We ran r²SCAN on an O atom (bonded to 2 In and 2 Zn; 2.88 Å from the defect) at interstitial H (charge +1; as a hydroxyl; nearest metals Zn at 2.4 Å, Zn at 2.6 Å, Zn at 2.9 Å, In at 2.9 Å and In at 3.4 Å) in amorphous In-Ga-Zn oxide (In:Ga:Zn = 1:1:2) (remark: such values missed their lab check; a learned potential made the glass; the sign means little, as η is near 1) and found that its C_Q(¹⁷O) is -1.75 MHz and its asymmetry parameter η of the electric field gradient tensor is 0.92.
When the reaction O-H* + HfI4 → O-HfI3* + HI at a full inhibitor layer of (dimethylamino)trimethylsilane (bound by SiMe3(NMe2) + H* → SiC3H9* + C2H7N; 2.8 per nm²) on amorphous SiO2 with 4.1 OH/nm² (lateral cell area 1.45 nm², under 10 Pa of gas) is calculated with transition-state theory on ωB97M-V//r2SCAN+rVV10 (remark: not checked against measurements; an unconfirmed saddle; one patch of a glass that a learned potential made; the slab has a lower form; with estimated vibrations), the log10(r_net / s⁻¹) per site at 150 °C, competing reactions neglected is -15.7, the log10(r_net / s⁻¹) per site at 250 °C, competing reactions neglected is -12.9 and the log10(r_net / s⁻¹) per site at 350 °C, competing reactions neglected is -11.0.